{"compound": "rhombohedral Ag₄MgSc₃", "space_group": "R3̄m", "system": "(0001)-oriented surface", "method": "r2SCAN meta-GGA", "electron work function [eV]": 3.9}